Computed values

rSCAN run on HfTiSi2 [Pmc21], 1 + 1 superlattice finished: average DOS within approximately ±0.4 eV of the Fermi level = 0.326 states/eV per atom
DFT (LDA) run on Ni2Pt2GeSi3 [Pm], 1/1 superlattice finished: average DOS within approximately ±0.4 eV of the Fermi level = 0.324 states/eV per atom
DFT-PBE run on PdNiGeSi [Pm] finished: average DOS within approximately ±0.4 eV of the Fermi level = 0.282 states/eV per atom
DFT-PBEsol run on SnGe3 [Pmn21] finished: average DOS within approximately ±0.4 eV of the Fermi level = 0.073 states/eV per atom
DFT (r2SCAN) run on Zr4CN3 [C2/m] finished: average DOS within approximately ±0.4 eV of the Fermi level = 0.283 states/eV per atom
DFT (r2SCAN) run on Nb2TiVSi4 [Pmm2] finished: average DOS within approximately ±0.4 eV of the Fermi level = 0.492 states/eV per atom
LAK run on Ti2HfSiS8 [Pmmm], 1 + 1 superlattice finished: average DOS within approximately ±0.4 eV of the Fermi level = 0.110 states/eV per atom
DFT (r2SCAN) run on PtRuNi2Si2Ge2 [Pm], 1/1 superlattice finished: average DOS within approximately ±0.4 eV of the Fermi level = 0.333 states/eV per atom
DFT (r2SCAN) run on Lu2Au2SnGe [P3m1], 1 + 1 superlattice finished: average DOS within approximately ±0.4 eV of the Fermi level = 0.140 states/eV per atom
vdW-DF-cx run on TaCuS2 [P63mc] finished: average DOS within approximately ±0.4 eV of the Fermi level = 0.052 states/eV per atom
WC run on Ni2GeAl [P4/mmm] finished: average DOS within approximately ±0.4 eV of the Fermi level = 0.385 states/eV per atom
LAK run on SrPd2Ge2 [I4/mmm] finished: average DOS within approximately ±0.4 eV of the Fermi level = 0.516 states/eV per atom
SCAN run on Hf2Zr2CN3 [Cm], 4/4 superlattice finished: average DOS within approximately ±0.4 eV of the Fermi level = 0.266 states/eV per atom
DFT-PBE run on Al2MnNi [P4/mmm] finished: average DOS within approximately ±0.4 eV of the Fermi level = 0.485 states/eV per atom, spin polarisation near the Fermi level = -19.31 %, largest local spin magnetic moment μ_spin = 2.207 Bohr magnetons
DFT-PBE run on A15 trivanadium silicide [Pm-3n] (remark: doubtful) finished: average DOS within approximately ±0.4 eV of the Fermi level = 1.155 states/eV per atom
r²SCAN+rVV10 run on MnCoPdNi [Pmmm] finished: average DOS within approximately ±0.4 eV of the Fermi level = 0.618 states/eV per atom, spin polarisation near the Fermi level = -47.94 %, largest local spin magnetic moment μ_spin = 3.706 Bohr magnetons
DFT-PBE run on Fe2Pt4CuNi [P4/mmm], 1/1 superlattice (remark: not the ground state) finished: average DOS within approximately ±0.4 eV of the Fermi level = 0.881 states/eV per atom, spin polarisation near the Fermi level = -51.46 %, largest local spin magnetic moment μ_spin = 3.189 Bohr magnetons
revPBE run on YNiIr [Imma], 1/1 superlattice finished: average DOS within approximately ±0.4 eV of the Fermi level = 0.816 states/eV per atom
LAK run on In2Ga2P2BiSb [P3m1], 1/1 superlattice finished: average DOS within approximately ±0.4 eV of the Fermi level = 0.186 states/eV per atom
DFT (LDA) run on AlCdC2Ni6 [P4/mmm], 1/1 superlattice finished: average DOS within approximately ±0.4 eV of the Fermi level = 0.531 states/eV per atom
LAK run on MgPtTlSi [P63mc] finished: average DOS within approximately ±0.4 eV of the Fermi level = 0.272 states/eV per atom
optB86b-vdW run on MnFeNi2Ge2 [P-6m2], 2/2 superlattice finished: average DOS within approximately ±0.4 eV of the Fermi level = 0.834 states/eV per atom, spin polarisation near the Fermi level = -34.98 %, largest local spin magnetic moment μ_spin = 2.777 Bohr magnetons
DFT (r2SCAN) run on HfZr2MoC2N2 [Pm], 2/2 superlattice finished: average DOS within approximately ±0.4 eV of the Fermi level = 0.330 states/eV per atom
SCAN run on IrCo2Pt [C2/m] finished: average DOS within approximately ±0.4 eV of the Fermi level = 0.978 states/eV per atom, spin polarisation near the Fermi level = -45.79 %, largest local spin magnetic moment μ_spin = 2.067 Bohr magnetons
rev-vdW-DF2 run on HfZrS2SeTe [Cm], 1/1 superlattice finished: average DOS within approximately ±0.4 eV of the Fermi level = 0.201 states/eV per atom
r²SCAN+D3(BJ) run on Mg4ZnCdAs4 [P-4m2], 1/1 superlattice finished: average DOS within approximately ±0.4 eV of the Fermi level = 0.085 states/eV per atom
DFT-PBE run on TaWMo2As2P2 [Pmm2], 2 + 2 superlattice finished: average DOS within approximately ±0.4 eV of the Fermi level = 0.478 states/eV per atom
DFT (r2SCAN) run on TaW3 [R-3m] finished: average DOS within approximately ±0.4 eV of the Fermi level = 0.377 states/eV per atom
DFT-PBEsol run on Ni4SiGe3 [Pm] finished: average DOS within approximately ±0.4 eV of the Fermi level = 0.304 states/eV per atom
PW91 run on Ti4Ag2LiCu [P4mm], 1/1 superlattice finished: average DOS within approximately ±0.4 eV of the Fermi level = 0.619 states/eV per atom
DFT-PBE run on RuNiGeSi [Pm] finished: average DOS within approximately ±0.4 eV of the Fermi level = 0.351 states/eV per atom
r²SCAN+rVV10 run on VMoSSeTe2 [P3m1], 2/2 superlattice finished: average DOS within approximately ±0.4 eV of the Fermi level = 0.221 states/eV per atom, spin polarisation near the Fermi level = -16.90 %, largest local spin magnetic moment μ_spin = 1.045 Bohr magnetons